DFT results

Q: What does PBEsol give for ordered NiGe₀.₅Si₀.₅ [No. 26] ((001) in-plane biaxial strain of -1.2%)?
A: The density of states within about 0.2 eV of the Fermi energy is 0.274 states/eV per atom, the E(ε) − E(0) is 2.468 meV per atom and the average in-plane normal stress (+ tensile, − compressive) is -2.286 GPa.

Task: estimate the LDA result for ZrAlB4 [Pmmm] (+1% biaxial strain in the (001) plane).
Answer: density of states within about 0.2 eV of the Fermi energy 0.161 states/eV per atom, E(ε) − E(0) 2.912 meV per atom and average in-plane normal stress (+ tensile, − compressive) 4.978 GPa

Task: estimate the AM05 result for the Ru-Ag-Cu-In compound RuAgCuIn [No. 47].
Answer: density of states within about 0.2 eV of the Fermi energy 0.736 states/eV per atom and Fermi-surface average of v_F 3.346 10⁵ m/s

Task: estimate the PBEsol result for Fe₄CdB₄Pb [No. 65].
Answer: density of states within about 0.2 eV of the Fermi energy 0.599 states/eV per atom, spin polarization P close to the Fermi level -3.84 % and maximum site-projected spin moment 1.107 μ_B

Task: estimate the PBEsol result for rock-salt VN [Fm-3m].
Answer: density of states within about 0.2 eV of the Fermi energy 0.845 states/eV per atom

Q: What does PBEsol give for the Ni-Ru compound NiRu [No. 123]?
A: The density of states within about 0.2 eV of the Fermi energy is 1.358 states/eV per atom and the Fermi-surface average of v_F is 3.737 10⁵ m/s.

Task: estimate the PBEsol result for thorium iridium silicide (ThIr₂Si₂) [No. 129] ((001) in-plane biaxial strain of +3%).
Answer: density of states within about 0.2 eV of the Fermi energy 0.536 states/eV per atom, E(ε) − E(0) 26.71 meV per atom and average in-plane normal stress (+ tensile, − compressive) 8.085 GPa

Task: estimate the PBEsol result for lead cobalt zinc sulfide (Pb₂CoZnS₄) [No. 123].
Answer: density of states within about 0.2 eV of the Fermi energy 0.581 states/eV per atom, spin polarization P close to the Fermi level -75.66 % and maximum site-projected spin moment 1.417 μ_B

Q: What does PBE+D3 give for orthorhombic copper germanium selenide [No. 44] ((001) in-plane biaxial strain of -1%)?
A: The density of states within about 0.2 eV of the Fermi energy is 0.141 states/eV per atom.

Q: What does r²SCAN+rVV10 give for NbWSe₂Te₂ [No. 156] ((0001) in-plane biaxial strain of +3%)?
A: The density of states within about 0.2 eV of the Fermi energy is 0.543 states/eV per atom.

Q: What does PBEsol give for ruthenium cobalt platinum silicide (RuCoPtSi₆) [No. 44]?
A: The density of states within about 0.2 eV of the Fermi energy is 0.370 states/eV per atom.

Q: What does PBEsol give for MoRu [P-6m2] (-1.2% biaxial strain in the (0001) plane)?
A: The density of states within about 0.2 eV of the Fermi energy is 0.835 states/eV per atom, the Fermi-surface average of v_F is 5.446 10⁵ m/s, the E(ε) − E(0) is 8.538 meV per atom and the average in-plane normal stress (+ tensile, − compressive) is -8.149 GPa.

Q: What does r2SCAN give for manganese sulfide (MnS) [No. 194] (remark: doubtful)?
A: The density of states within about 0.2 eV of the Fermi energy is 0.051 states/eV per atom.

Q: What does r2SCAN give for cobalt nickel silicide (CoNi₂Si₆) [No. 164]?
A: The density of states within about 0.2 eV of the Fermi energy is 0.134 states/eV per atom.

Task: estimate the r2SCAN result for TlBi [Pm-3m] (at 0.5 GPa).
Answer: density of states within about 0.2 eV of the Fermi energy 0.554 states/eV per atom and Fermi-surface average of v_F 11.59 10⁵ m/s

Task: estimate the revPBE+D3(BJ) result for B2 MgAu [Pm-3m] (+1.5% biaxial strain in the (111) plane).
Answer: density of states within about 0.2 eV of the Fermi energy 0.279 states/eV per atom, Fermi-surface average of v_F 13.39 10⁵ m/s, E(ε) − E(0) 4.883 meV per atom and average in-plane normal stress (+ tensile, − compressive) 3.009 GPa

Q: What does vdW-DF-cx give for cobalt platinum silicide (CoPtSi₂) [No. 26] ((001) in-plane biaxial strain of +2.25%)?
A: The density of states within about 0.2 eV of the Fermi energy is 0.179 states/eV per atom.

Q: What does PBE give for Pt4Au3 [R3m] (+2% uniaxial strain along [0001])?
A: The density of states within about 0.2 eV of the Fermi energy is 0.884 states/eV per atom.

Q: What does PBE give for V₂Nb₃CN₄ [No. 71]?
A: The density of states within about 0.2 eV of the Fermi energy is 0.509 states/eV per atom.

Task: estimate the AM05 result for RuNiSi2 [P4/mmm].
Answer: density of states within about 0.2 eV of the Fermi energy 0.338 states/eV per atom

Q: What does PBE give for Cu₂CdSiO₄ [No. 164]?
A: The density of states within about 0.2 eV of the Fermi energy is 0.371 states/eV per atom, the spin polarization P close to the Fermi level is -38.26 % and the maximum site-projected spin moment is 0.154 μ_B.

Task: estimate the LDA+SOC result for NbW3 [Cmmm].
Answer: density of states within about 0.2 eV of the Fermi energy 0.406 states/eV per atom and Fermi-surface average of v_F 7.003 10⁵ m/s

Q: What does LDA give for Sn₄C₃Ge [No. 156]?
A: The density of states within about 0.2 eV of the Fermi energy is 0.237 states/eV per atom.

Q: What does LDA give for TaSbS₅ [No. 6] (pressurized to 12 GPa)?
A: The density of states within about 0.2 eV of the Fermi energy is 0.259 states/eV per atom.

Task: estimate the PBEsol result for the Pt-Al compound PtAl [No. 166].
Answer: density of states within about 0.2 eV of the Fermi energy 0.264 states/eV per atom and Fermi-surface average of v_F 9.763 10⁵ m/s

Q: What does r2SCAN give for the Ca-Sc-Mn-Bi compound Ca₂ScMnBi₄ [No. 115]?
A: The density of states within about 0.2 eV of the Fermi energy is 0.460 states/eV per atom, the spin polarization P close to the Fermi level is -60.04 % and the maximum site-projected spin moment is 4.092 μ_B.

Task: estimate the PBEsol result for Ti₂CSi [No. 25] ((001) in-plane biaxial strain of +0.8%).
Answer: density of states within about 0.2 eV of the Fermi energy 0.580 states/eV per atom, Fermi-surface average of v_F 2.321 10⁵ m/s, E(ε) − E(0) 1.158 meV per atom and average in-plane normal stress (+ tensile, − compressive) 2.453 GPa

Q: What does vdW-DF-cx give for TaMoS2Te2 [P-6m2] (-0.8% uniaxial strain along [0001])?
A: The density of states within about 0.2 eV of the Fermi energy is 0.786 states/eV per atom, the E(ε) − E(0) is 0.426 meV per atom and the applied uniaxial stress (σ > 0 for tension) is -0.508 GPa.

Q: What does PBEsol give for IrAs [P63/mmc] (on the lattice of CoAs)?
A: The density of states within about 0.2 eV of the Fermi energy is 0.400 states/eV per atom and the Fermi-surface average of v_F is 8.520 10⁵ m/s.

Q: What does LDA give for lanthanum niobium carbide (LaNbC₂) [No. 123] (lattice fixed to that of ScNbC₂)?
A: The density of states within about 0.2 eV of the Fermi energy is 0.282 states/eV per atom and the Fermi-surface average of v_F is 5.335 10⁵ m/s.

Q: What does PBEsol give for iron platinum boride (FePt₃B₄) [No. 6]?
A: The density of states within about 0.2 eV of the Fermi energy is 0.361 states/eV per atom, the spin polarization P close to the Fermi level is -5.24 % and the maximum site-projected spin moment is 0.770 μ_B.

Q: What does PBEsol give for hafnium titanium nitride (Hf₂TiN₃) [No. 71] ((001) in-plane biaxial strain of -0.8%)?
A: The density of states within about 0.2 eV of the Fermi energy is 0.373 states/eV per atom.